formula & case & theory & remark & result \\
\hline
(3 NH2 + 1 NH3) per 4 top Al atoms on AlN(0001) & reaction N-H* + SiMe2(NMe2)2 → N-SiMe2(NMe2)* + HNMe2 (SiMe2(NMe2)2 = bis(dimethylamino)dimethylsilane), 1.00 nm² cell, gas at 10 Pa & transition-state theory on HSE06-D3(BJ)//r²SCAN+rVV10 & r2SCAN+rVV10 missed its lab check on sticking probabilities; includes a surface proton's move; the polar slab has an unscreened field & log10 of the rate constant of the reverse reaction in s⁻¹ at 250 °C -6.7 \\
a-HfO2 with a surface OH coverage of 6.7 per nm² & reaction OH* + Hhfac → hfac* + H2O (Hhfac = hexafluoroacetylacetone (enol)), 1.19 nm² cell, gas at 10 Pa & transition-state theory on optB88-vdW//r²SCAN+rVV10 & r2SCAN+rVV10 missed its lab check on sticking probabilities; one patch of a glass that a learned potential made; other bonds change too; with estimated vibrations & log10 of the rate constant of the reverse reaction in s⁻¹ at 250 °C 6.5 \\
m-ZrO2(-111) hydroxylated with 4.5 bridging OH nm⁻² & reaction O-H* + Mo(NMe2)4 → O-Mo(NMe2)3* + HNMe2 (Mo(NMe2)4 = tetrakis(dimethylamido)molybdenum), 1.33 nm² cell, gas at 10 Pa & transition-state theory on ωB97M-V//r²SCAN+rVV10 & r2SCAN+rVV10 missed its lab check on sticking probabilities; a lower path may exist; its electronic state is in doubt & log10 of the rate constant of the reverse reaction in s⁻¹ at 250 °C 13.0 \\
bare TiN(100) & reaction RuO4 → RuO3* + O* at a full inhibitor layer of acetylacetone (enol) (bound by Hacac → C5H7O2* + ½ H2; 3.4 per nm²), 1.78 nm² cell, gas at 10 Pa & transition-state theory on r²SCAN+rVV10 & not checked against measurements; each molecule is taken to wait as the bound ion; from a constrained structure, not a true saddle; the rate leaves out the wait in a deeper state, so may be far too fast; the top may be a constrained point on the way into the layer; with estimated vibrations & log10 of the rate constant of the reverse reaction in s⁻¹ at 250 °C -11.1; decadic logarithm of the reaction probability per incident molecule at 250 °C 0.0 \\
bare W(110) surface & reaction MoO2Cl2 → MoOCl2* + O* at a full inhibitor layer of pyridine (bound by pyridine → C5H4N* + ½ H2; 4.7 per nm²), 1.48 nm² cell, gas at 10 Pa & transition-state theory on rev-vdW-DF2//r²SCAN+rVV10 & not checked against measurements; from a constrained structure, not a true saddle; the inhibitors move aside, over an unknown barrier; the rate leaves out the wait in a deeper state, so may be far too fast; the top may be a constrained point on the way into the layer; with estimated vibrations & log10 of the rate constant of the reverse reaction in s⁻¹ at 400 °C 6.0 \\
amorphous Al2O3 with 7.2 OH per nm² & reaction O-H* + Mo(NtBu)2(NMe2)2 → O-Mo(NtBu)2(NMe2)* + HNMe2 (Mo(NtBu)2(NMe2)2 = bis(tert-butylimido)bis(dimethylamido)molybdenum) at a full inhibitor layer of bis(dimethylamino)dimethylsilane (bound by SiMe2(NMe2)2 + H* → SiC4H12N* + C2H7N; 1.8 per nm²), 1.11 nm² cell, gas at 10 Pa & transition-state theory on HSE06-D3(BJ)//r²SCAN+rVV10 & not checked against measurements; an unconfirmed saddle; one patch of a glass that a learned potential made; the slab has a lower form; with estimated vibrations & log10 of the rate constant of the reverse reaction in s⁻¹ at 250 °C 9.9; decadic logarithm of the reaction probability per incident molecule at 250 °C -15.7 \\
bare Ru(0001) surface & reaction MoCl5 → MoCl4* + Cl* at a full inhibitor layer of butanethiol (bound by BuSH → C4H9S* + ½ H2; 5.7 per nm²), 1.57 nm² cell, gas at 10 Pa & transition-state theory on r²SCAN+rVV10 & not checked against measurements; each molecule is taken to wait as the bound ion; from a constrained structure, not a true saddle; the inhibitors move aside, over an unknown barrier; the top may be a constrained point on the way into the layer; with estimated vibrations & log10 of the rate constant of the reverse reaction in s⁻¹ at 400 °C -2.8; decadic logarithm of the reaction probability per incident molecule at 400 °C -8.2 \\
bare Mo(110) surface & reaction MoO2Cl2 → MoO2Cl* + Cl* at a full inhibitor layer of bis(dimethylamino)dimethylsilane (bound by SiMe2(NMe2)2 → SiC6H17N2* + ½ H2; 2.0 per nm²), 1.54 nm² cell, gas at 10 Pa & transition-state theory on r²SCAN+rVV10 & not checked against measurements; from a constrained structure, not a true saddle; the inhibitors move aside, over an unknown barrier; the top may be a constrained point on the way into the layer; with estimated vibrations & log10 of the rate constant of the reverse reaction in s⁻¹ at 400 °C -13.2; decadic logarithm of the reaction probability per incident molecule at 400 °C 0.0 \\
amorphous Si3N4 with 4.3 NH2 and 4.3 NH per nm², carrying the product of N-H* + Mo(NtBu)2(NMe2)2 → N-Mo(NtBu)2(NMe2)* + HNMe2 & reaction Mo(NtBu)2(NMe2)* + H2 → MoH(NtBu)2* + HNMe2, 2.33 nm² cell, gas at 10 Pa & transition-state theory on HSE06-D3(BJ)//r²SCAN+rVV10 & not checked against measurements; its edge-sharing tetrahedra may be unusually reactive; one patch of a glass that a learned potential made; the reference surface relaxed to a lower form; the slab has a lower form & log10 of the rate constant of the reverse reaction in s⁻¹ at 250 °C 4.1; decadic logarithm of the reaction probability per incident molecule at 250 °C -15.7 \\
bare Cu(111) & reaction HfCp(NMe2)3 → C11H22HfN3* + H* (by C-H scission; HfCp(NMe2)3 = (cyclopentadienyl)tris(dimethylamido)hafnium) at a full inhibitor layer of methanethiol (bound by MeSH → CH3S* + ½ H2; 6.1 per nm²), 1.48 nm² cell, gas at 10 Pa & transition-state theory on rev-vdW-DF2//r²SCAN+rVV10 & not checked against measurements; other bonds change too; the inhibitors move aside, over an unknown barrier; with estimated vibrations & log10 of the rate constant of the reverse reaction in s⁻¹ at 250 °C 4.4 \\
bare TiSi2 (C54) (001) & reaction EtOH → OEt* + H* (by O-H scission; EtOH = ethanol), 1.57 nm² cell, gas at 10 Pa & transition-state theory on rev-vdW-DF2//r²SCAN+rVV10 & this method missed its lab check on sticking probabilities; other bonds change too; the slab has a lower form & log10 of the rate constant of the reverse reaction in s⁻¹ at 250 °C 1.8 \\
a-TiO2 with a surface OH coverage of 4.1 per nm² & reaction O-H* + Mo(NMe2)4 → O-Mo(NMe2)3* + HNMe2 (Mo(NMe2)4 = tetrakis(dimethylamido)molybdenum), 1.46 nm² cell, gas at 10 Pa & transition-state theory on HSE06-D3(BJ)//r²SCAN+rVV10 & r2SCAN+rVV10 missed its lab check on sticking probabilities; a lower path may exist; one patch of a glass that a learned potential made & log10 of the rate constant of the reverse reaction in s⁻¹ at 250 °C 5.4; decadic logarithm of the reaction probability per incident molecule at 250 °C 0.0 \\
a-Ta2O5 with a surface OH coverage of 4.7 per nm² & reaction [C6H6N]* + MoCl5 → Cl* + [C6H6N]MoCl4* at a full inhibitor layer of aniline (bound by aniline + OH* → C6H6N* + H2O; 3.9 per nm²), 1.27 nm² cell, gas at 10 Pa & transition-state theory on optB88-vdW//r²SCAN+rVV10 & not checked against measurements; from a constrained structure, not a true saddle; in the adsorbed product the ligand only bridges to the surface; one patch of a glass that a learned potential made; the slab has a lower form; the top may be a constrained point on the way into the layer; with estimated vibrations & log10 of the rate constant of the reverse reaction in s⁻¹ at 400 °C 11.0 \\
a-SiO2 with a surface OH coverage of 4.1 per nm² & reaction [C11H19O2]* + RuO4 → [C11H19O2]O2RuO2* at a full inhibitor layer of 2,2,6,6-tetramethyl-3,5-heptanedione (enol) (bound by Hthd + OH* → C11H19O2* + H2O; 1.4 per nm²), less one molecule per cell,, 1.45 nm² cell, gas at 10 Pa & transition-state theory on HSE06-D3(BJ)//r²SCAN+rVV10 & not checked against measurements; an unconfirmed saddle; one patch of a glass that a learned potential made; other bonds change too; the slab has a lower form; with estimated vibrations & log10 of the rate constant of the reverse reaction in s⁻¹ at 250 °C -6.5 \\
bare Pt(111) surface & reaction MoCl5 → MoCl4* + Cl* at a full inhibitor layer of trimethoxy(propyl)silane (bound by Si(nPr)(OMe)3 → SiC6H15O3* + ½ H2; 1.8 per nm²), 1.67 nm² cell, gas at 10 Pa & transition-state theory on rev-vdW-DF2//r²SCAN+rVV10 & not checked against measurements; from a constrained structure, not a true saddle; its electronic state is in doubt; the inhibitors move aside, over an unknown barrier; the rate leaves out the wait in a deeper state, so may be far too fast; the top may be a constrained point on the way into the layer; with estimated vibrations & log10 of the rate constant of the reverse reaction in s⁻¹ at 400 °C 5.7 \\